With r2SCAN + T-matrix and Boltzmann transport, we obtain for the point defect Ca<sub>Ga</sub> in indium gallium zinc oxide (ZnInGaO<sub>4</sub>) (R3m, #160) (ordered model, q = -1, n<sub>def</sub> = 1×10²⁰ cm⁻³, T = 300 K, BTE-RTA without phonon-carrier scattering) (remark: this method missed its lab check on dopants that give free carriers; the defect's scattering is probably a little low; the real, disordered material conducts heat much less well) a phonon MFP at 50% thermal conductivity accumulation of 200 nm.